Calculated properties

Mo2VZr2 (space group #166)
functional: PET-MAD-S 1.6 (machine-learned potential)
remark: without LO-TO splitting
top zone-centre optical mode: 233 1/cm

YFeB2O6 (space group R-3)
functional: DFT-HSE06
remark: not the ground state
V/N: 10 Å3/atom